{"compound": "Sn5PbS2Se4", "space_group": "C2/m", "method": "DFT-LDA", "remark": "doubtful: it includes the strain energy of another functional's geometry", "energy of mixing from Pb3SSe2 and Sn3SSe2 in the Immm structure [meV/atom]": -0.368}
{"compound": "Sn3Pb3S2Se4", "space_group": "C2, no. 5", "method": "HISS", "remark": "doubtful: it includes the strain energy of another functional's geometry", "energy of mixing from Pb3SSe2 and Sn3SSe2 in the Immm structure [meV/atom]": 20.67}